First-principles data

Formula	System	Theory	Bond length from Ru to the ligand's alcohol O [Å]	Ru–O coordination distance for the bound carboxyl group [Å]	Length of the shortest Ru–OH₂ bond [Å]	Longest Ru–OH2 bond length [Å]
[Ru(C4H5O6)(H2O)4]2+ in water	octahedral, doublet, ligand bound by 1 alcohol O and 1 carboxyl O, protonated at alcohol O and carboxyl O ×2; ligand, in any protonation state: L-tartrate	B3LYP-D4/C-PCM with no outer waters	1.923	2.080	2.055	2.108